When LaTaN2O (perovskite) is measured, the optical gap is 2.0 eV (powder, 298 K, diffuse reflectance onset). Calculations on LaTaN<sub>2</sub>O (Fmmm) with DFT (r2SCAN) yield a theoretical electronic band gap of 1.00 eV.
With DFT (r2SCAN), we obtain for ordered Na<sub>0.5</sub>Li<sub>0.5</sub>BaNb<sub>2</sub>O<sub>6</sub> (I4/mmm) (at 3 gigapascals) a relative volume variation of -1.987 %.
With DFT-LDA, we obtain for Ag8Li (P-3m1) (-2.25% uniaxial strain along [0001]) a density of electronic states g(E) within roughly 0.2 eV on either side of the Fermi level of 0.276 states/eV per atom.
Calculations on Fe<sub>5</sub>Al<sub>6</sub> (Immm) with EAM (force field) (remark: without LO-TO splitting) yield a highest optical phonon frequency at Γ of 300 cm⁻¹.